Calculated properties

a free-standing (111) film of 6 cation layers cut from polar orthorhombic (Pca21) Hf0.5Zr0.5O2, polar axis c, Hf and Zr in alternate planes, with 1 × (OH⁻ added on the positive face and H⁺ added on the negative face), doped with 1 Ti for Hf per 45 Å² cell, dopants in the outermost cation layer at the polarization's negative face / r2SCAN+rVV10 (remark: not checked against measurements) / ΔE_sol (host + rutile TiO2 → doped host + monoclinic HfO2): 0.090 eV per Ti
isolated slab with 6 metal-atom layers built from bulk ferroelectric Pca21 ZrO2 in the (010) orientation, polar c axis, 2×1 lateral cell of 54 Å², no passivation, 1 substitutional Ti on Zr in the first cation layer / PBEsol on r2SCAN+rVV10 geometries (remark: not checked against measurements) / ΔE_sol (host + rutile TiO2 → doped host + monoclinic ZrO2): -0.507 eV per Ti / vacuum-level step change ΔΔE_vac (doped minus undoped, dopant side minus opposite side): -0.12 eV